First-principles data

CBrN (R3m, No. 160); LDA; lowest optical-branch frequency at the BZ center (negative for an imaginary mode): 143.4 1/cm
In₄Ir₅Hf (P4/mmm, No. 123); PET-OMat-S (machine-learned potential); Voigt–Reuss–Hill shear modulus: 63.76 GPa; E_Hill: 170.7 GPa; elastic stiffness constant C11: 275.2 GPa; elastic stiffness constant C12: 92.42 GPa; elastic stiffness constant C13: 155.3 GPa; elastic stiffness constant C33: 228.6 GPa
NiIrBa₂O₆ (Fm3̄m, No. 225); PBEsol (remark: doubtful); lowest optical-branch frequency at the BZ center (negative for an imaginary mode): 118.1 1/cm
ordered Mg₀.₄Hg₀.₆Se₀.₂S₀.₂Te₀.₆ (C222₁, No. 20); PBEsol; formation energy: -0.4 eV/atom
Ni₇LuCa₂P₃ (I4̄m2, No. 119); PBEsol+DMFT; long-time d-shell moment in the paramagnet (maximum over sites): 0.072 μB; highest instantaneous on-site magnetic moment of the d electrons: 1.002 μB; mass enhancement m*/m: 1.293
Nb₂ScLaSi₂ (Ima2, No. 46), constrained to the LuScNb₂Si₂ lattice; r2SCAN; mean NN distance: 2.704 Å; average nearest-neighbor distance at the 15-coordinate La site: 3.318 Å
LiBrF6 (R-3m); SevenNet-l3i5 (machine-learned potential); volume: 16 Å3/atom
ZnCrTa₂ (P4/mmm, No. 123); PBEsol (remark: without LO-TO splitting); highest optical phonon frequency at Γ: 257 1/cm